According to DD-PBE0 on HSE06 geometries, a substitutional sulfur impurity at the oxygen site paired with a substitutional tungsten impurity at the hafnium site in monoclinic HfO2 [P2_1/c, monoclinic] (charge +1, spin 1/2, on the O site with 4 Hf at a mean 2.20 Å, about C1 symmetry, nucleus: O with 1 W at 1.86 Å and 2 Hf at 2.12 to 2.21 Å, 1.86 Å from the atom with the most spin) has an a_iso(¹⁷O) of 2.44 MHz, an axial component of the ¹⁷O hyperfine tensor, (A∥ − A_iso)/2 of -7.32 MHz, a ¹⁷O nuclear quadrupole coupling e²Qq/h of 2.46 MHz and a local spin population from Voronoi analysis of 0.041 electrons.
According to ωB97M-V/SMD//B3LYP-D4, the first intermediate in the aqueous cleavage of the Si-N bond of SiF3-N(SiH3)2 (a cluster model of silicon nitride) by H2O2 (keeping its O-O bond) (3 further explicit waters, etchant at 1 mol/L, associative path; at this point: adduct) has a WBI of the Si–N bond to the leaving group of 0.75, a charge of the central Si in Knizia's intrinsic atomic orbital scheme of 1.97 e, a net atomic charge of the leaving N from IAO population analysis of -1.33 e and a Si-O Wiberg bond order (new bond) of 0.57.
According to r2SCAN on r2SCAN+rVV10 geometries, a surface W atom (bonded to 10 W, and to 3 C of the adsorbate; level with the adsorbate-free surface's top heavy atom) beside intact adsorbed ZrCp(NMe2)3 on clean (110) surface of tungsten (coverage 0.88 × 10¹⁴ cm⁻²) (remark: partly dissociated, with a bond stretched by over 18%) has a ground-state Bader charge of W of 0.37 e and an atoms-in-molecules (AIM) charge on W with the core vacancy present and its charge counted of -0.22 e.
At the TASK on r2SCAN geometries level, the F-43m GaSb host with calcium incorporated at 3.12% of the gallium lattice positions (5.5×10²⁰ cm⁻³) (periodic array of neutral dopants, undoped r2SCAN+rVV10 lattice, site symmetry 3m, no SOC) (remark: not checked against measurements) shows a calculated undoped band-gap energy Eg0 of 0.891 eV.
At the r2SCAN level, WC [P-6m2, hexagonal] (WC-type phase, preloaded to 2 GPa in hydrostatic tension, then stretched along [2-1-10], other stresses kept at their preload values, stress and strain measured from the preloaded state) shows a minimum eigenvalue of the acoustic tensor at 20% tensile strain of 49.5 GPa.
According to rev-vdW-DF2, the elementary step Rh(CH2CHCH2)(CO)* + * → Rh(CH2CHCH2)* + CO* on Rh(100) has a r(Rh···C) of the scissile bond in the transition structure of 2.69 Å, a magnitude of the TS imaginary frequency with the slab atoms held fixed of 84 cm^-1, a net atomic Bader charges summed over the adsorbate in the transition state of -0.35 e and an E_ZPE(TS) − E_ZPE(IS) of -0.01 eV.
At the PBEsol level, a substitutional zirconium impurity at the tantalum site paired with a tantalum-site vacancy in rock salt TaC (in the lowest-lying minimum on its diffusion path) (remark: a rival form or path lies close; not checked against measurements) shows a lowest eigenvalue of the elastic dipole tensor (positive for lattice expansion) of -0.3 eV, a middle principal value of the elastic dipole tensor Pij (positive = expands the crystal) of 0.8 eV and a largest principal value of the elastic dipole tensor (positive for lattice expansion) of 0.8 eV.
According to transition-state theory on r2SCAN+rVV10, one HF molecule in borosilicate glass with four B to 15 Si (modelled as Si30B8O72) (at one cell's bottleneck, in a ring of 8 Si and 8 O atoms, centred 1.85 Å from the nearest atom of the undisturbed glass, closest contact H to O 1.63 Å) (remark: not checked against measurements; the glass is a bond-switching model; uncertain by an order of magnitude or more; a real film may be far more permeable) has a common logarithm of that cell's permeation coefficient in mol/(m s Pa) for a dilute gas at 200 °C of -15.2, a common logarithm of that cell's permeation coefficient in mol/(m s Pa) for a dilute gas at 400 °C of -15.2 and a common logarithm of that cell's permeation coefficient in mol/(m s Pa) for a dilute gas at 900 °C of -15.0.
According to RPBE ΔSCF on r2SCAN+rVV10 geometries, a surface Ti atom (bonded to 5 N, and to C of the adsorbate; 0.1 Å below the adsorbate-free surface's top heavy atom; one of 2 alike) beside intact adsorbed BMe3 on bare, unpassivated (100) TiN (coverage 0.86 × 10¹⁴ cm⁻²) (remark: its lab check passed, but had no case like this; its calibration, in a metal, may not carry over) has a binding energy of the Ti 2p3/2 photoemission line (zero at the Fermi level, calibrated using one measured line) of 454.79 eV.
At the HSE06 + one-dimensional multiphonon theory level, a substitutional carbon impurity at the oxygen site paired with an oxygen-site vacancy in monoclinic Ga2O3 (at O sites with 3 Ga neighbors (average 1.91 Å) and 4 Ga neighbors (average 2.01 Å), spin moment 0 μB in the +2 charge state and 1 μB in the +1 charge state, with the +2 charge state in a metastable structure) (remark: one charge is never the lowest (negative U); other routes probably dominate; depends on where the coupling is taken; such values missed their lab check badly, and real capture can be far faster) shows a direct nonradiative multiphonon electron capture cross section at room temperature, initial charge state +2 of 5.6e-22 cm², a direct nonradiative multiphonon electron capture cross section at T = 150 K, initial charge state +2 of 1.8e-22 cm², a direct nonradiative multiphonon electron capture cross section at T = 450 K, initial charge state +2 of 2.6e-21 cm², a direct multiphonon electron capture coefficient at room temperature for the defect in charge state +2 of 1.3e-14 cm³/s and an apparent activation energy for thermally activated electron capture, from σn(T) near 300 K, capture at charge +2 of 0.08 eV.
At the binary-encounter-Bethe (BEB) theory on G0W0 levels//ωB97X-D3(BJ) level, gaseous WOF4(NHMe2) (name: (dimethylamine)tetrafluorooxotungsten) (remark: not checked against measurements) shows an electron-impact TICS at 100 eV of 18.1 Å², an electron-impact TICS at 200 eV of 15.8 Å², an electron-impact TICS at 500 eV of 10.1 Å² and an electron-impact TICS at 1000 eV of 6.29 Å².
According to PBEsol, the band of the Si-Cl stretch of Cl bonded to Si (mixed with the Si-Si stretch of Si bonded to three Cl and Si; the higher in wavenumber of 2 such; one mode per cell) at the reacting site after the step O-H* + O-Si(SiCl3)Cl2* → (O)2Si(SiCl3)Cl* + HCl (earlier: Si2Cl6 binds at O-H and loses Cl as HCl; SiCl3 = trichlorosilyl) on amorphous InGaZnO4 surface with 6.9 OH groups per nm² (cell covering 1.2 square nanometres) (remark: one small patch, and a learned potential made the glass; another conformer than in r2SCAN+rVV10; the product may have lower forms) has an average length of the stretching bonds of 2.074 Å.